At the PBEsol on r2SCAN geometries level, H_i at the I1 fault lying in the (0001) plane in aluminium nitride (P6<sub>3</sub>mc) (q = +1) (remark: not checked against measurements) shows a segregation energy (on the lowest site in the fault, negative if bound, from the side of the polar fault on which the guest's energy is lower) of -0.056 eV and a segregation energy (on the site near the fault that is lowest in r2SCAN, but not in this method, negative if bound, from the side of the polar fault on which the guest's energy is lower) of -0.022 eV.

According to PBEsol, a W adatom on Ir(110) has an energy change on exchange with a surface atom of -0.638 eV.

According to r2SCAN, Al on Si's site next to interstitial Na in α-quartz SiO2 (P3221) (charge 0) has a Bader charge of O (one atom 1.4 Å from the defect's centre) of -1.63 e, a Bader charge of O (one atom 1.5 Å from the defect's centre) of -1.64 e, a Bader charge of O (one atom 2.6 Å from the defect's centre) of -1.62 e, a Bader charge of Si (one atom 2.7 Å from the defect's centre) of 3.25 e, a Bader charge of Si (one atom 2.8 Å from the defect's centre) of 3.25 e and a Bader charge of O (one atom 2.9 Å from the defect's centre) of -1.63 e.

According to rev-vdW-DF2//r2SCAN+rVV10, the reaction Ge* + 2 AlCl3(g) → [2 Al in Ge's place, with 2 Cl adsorbed]* + GeCl4(g) at a top Ge atom (originally bonded to 5 O) on bare rutile GeO2(110) (1.43 nm² cell) (remark: not checked against measurements; sensitive to the slab's thickness; the new atom lies far from the old one's site) has a reaction energy of the conversion of -4.70 eV.